1. TaC (space group R-3m): SCAN density of states within about 0.2 eV of the Fermi energy 0.349 states/eV per atom, mean Fermi velocity ⟨v<sub>F</sub>⟩ 2.983 10⁵ m/s
2. orthorhombic Sn (space group Cmmm, orthorhombic): r²SCAN (remark: doubtful) density of states within about 0.2 eV of the Fermi energy 0.563 states/eV per atom
3. cubic Zn<sub>3</sub>Bi<sub>2</sub> (space group Pn-3m, cubic): LDA density of states within about 0.2 eV of the Fermi energy 0.215 states/eV per atom
4. tetragonal CuCo<sub>7</sub> (space group P4/mmm, tetragonal): GGA-PBEsol density of states within about 0.2 eV of the Fermi energy 1.110 states/eV per atom, spin polarisation of the electronic states near the Fermi level -73.00 %, maximum site-projected spin moment 1.708 μ_B
5. rhombohedral FeCo<sub>2</sub> (space group R3m, rhombohedral): vdW-DF2 density of states within about 0.2 eV of the Fermi energy 0.981 states/eV per atom, spin polarisation of the electronic states near the Fermi level -40.02 %, maximum site-projected spin moment 2.689 μ_B
6. TaSSe (space group P63mc): PBE+D3(BJ) density of states within about 0.2 eV of the Fermi energy 0.794 states/eV per atom
7. NbWS3Se (space group P3m1), +2% biaxial strain in the (0001) plane: r²SCAN density of states within about 0.2 eV of the Fermi energy 0.445 states/eV per atom
8. CdGeN2 (space group P3m1): GGA-PBE density of states within about 0.2 eV of the Fermi energy 0.111 states/eV per atom, mean Fermi velocity ⟨v<sub>F</sub>⟩ 1.777 10⁵ m/s
9. monoclinic ZrSnS<sub>2</sub>Se<sub>2</sub> (space group Cm, monoclinic), +2.4% biaxial strain in (100), no Poisson relaxation: LDA (remark: doubtful) density of states within about 0.2 eV of the Fermi energy 0.227 states/eV per atom
10. L10 PtNi (space group P4/mmm, tetragonal): GGA-PBEsol density of states within about 0.2 eV of the Fermi energy 1.941 states/eV per atom
11. orthorhombic Sn<sub>2</sub>Cd<sub>2</sub>Se<sub>3</sub>Te (space group Pmmm, orthorhombic), in the unit cell of Sn<sub>2</sub>Ge<sub>2</sub>Se<sub>3</sub>Te: LDA density of states within about 0.2 eV of the Fermi energy 0.191 states/eV per atom
12. hexagonal MnTe (space group P6<sub>3</sub>/mmc, hexagonal), +3.6% biaxial strain in (0001), no Poisson relaxation: GGA-PBEsol (remark: doubtful) density of states within about 0.2 eV of the Fermi energy 0.091 states/eV per atom, E<sub>strain</sub> 18.40 meV atom⁻¹
13. ZrNbAg2 (space group Amm2): GGA-PBEsol density of states within about 0.2 eV of the Fermi energy 0.955 states/eV per atom, mean Fermi velocity ⟨v<sub>F</sub>⟩ 3.092 10⁵ m/s
14. trigonal InGaPSb (space group P3m1, trigonal), +0.8% biaxial strain parallel to (0001): GGA-PBE density of states within about 0.2 eV of the Fermi energy 0.161 states/eV per atom, mean Fermi velocity ⟨v<sub>F</sub>⟩ 3.389 10⁵ m/s, E<sub>strain</sub> 1.000 meV atom⁻¹, average of the two in-plane principal stresses (tension taken as positive) 0.738 GPa
15. monoclinic WAs<sub>2</sub> (space group C2/m, monoclinic), in the unit cell of NbAs<sub>2</sub>: GGA-PBE density of states within about 0.2 eV of the Fermi energy 0.475 states/eV per atom
16. tetragonal RuSn<sub>2</sub> (space group I4/mcm, tetragonal): SCAN density of states within about 0.2 eV of the Fermi energy 0.597 states/eV per atom
17. rhombohedral Ni<sub>2</sub>Cu<sub>5</sub> (space group R-3m, rhombohedral), +2.4% biaxial strain parallel to (0001): r²SCAN density of states within about 0.2 eV of the Fermi energy 0.528 states/eV per atom
18. Mn2NiZn (space group P4/mmm), +1% uniaxial strain along [100]: GGA-PBEsol density of states within about 0.2 eV of the Fermi energy 0.726 states/eV per atom, mean Fermi velocity ⟨v<sub>F</sub>⟩ 3.264 10⁵ m/s, spin polarisation of the electronic states near the Fermi level -44.58 %, maximum site-projected spin moment 3.332 μ_B, E<sub>strain</sub> 0.104 meV atom⁻¹, uniaxial stress (tension positive) 0.294 GPa
19. SnSSe, 2D form, in the unit cell of WSSe: r²SCAN density of states within about 0.2 eV of the Fermi energy 0.485 states/eV per atom
20. hexagonal Au<sub>2</sub>In (space group P6<sub>3</sub>/mmc, hexagonal), in the unit cell of Cu<sub>2</sub>In: GGA-PBEsol density of states within about 0.2 eV of the Fermi energy 0.154 states/eV per atom
21. NbSSe (space group P63mc), at 1 GPa: r²SCAN+D3(BJ) density of states within about 0.2 eV of the Fermi energy 0.918 states/eV per atom
22. Ge<sub>2</sub>WCrTe<sub>6</sub>, 2D form, in-plane strain: +2.4%, biaxial: GGA-PBEsol (remark: doubtful) density of states within about 0.2 eV of the Fermi energy 0.449 states/eV per atom, spin polarisation of the electronic states near the Fermi level 31.53 %, E<sub>strain</sub> -9.864 meV atom⁻¹
23. cubic LiPtGa<sub>2</sub> (space group Fm-3m, cubic): WC density of states within about 0.2 eV of the Fermi energy 0.224 states/eV per atom, mean Fermi velocity ⟨v<sub>F</sub>⟩ 10.81 10⁵ m/s
24. monoclinic SnMoS<sub>2</sub>Se<sub>2</sub> (space group P2/m, monoclinic): MS2 density of states within about 0.2 eV of the Fermi energy 0.544 states/eV per atom